Calculated properties

At the DD-PBE0 on HSE06 geometries level, a Ga vacancy in InGaZnO4 (No. 10) (Ga and Zn ordered in rows, charge 0, spin 1/2, about C1 symmetry) (remark: the state is in doubt) shows a spin population summed over all Ga atoms of 0.00 electrons, a spin population summed over all In atoms of 0.01 electrons, a spin population summed over all O atoms of 0.98 electrons and a spin population summed over all Zn atoms of 0.01 electrons.
According to PBEsol on HSE06 geometries, substitutional O on the N site neighboring a Ga vacancy in GaN (charge +1, spin 3/2, about Cs symmetry) (remark: a state with opposed spins is lower; the ground state is unsure) has a spin population summed over all Ga atoms of 0.01 electrons, a spin population summed over all N atoms of 2.96 electrons and a spin population summed over all O atoms of 0.02 electrons.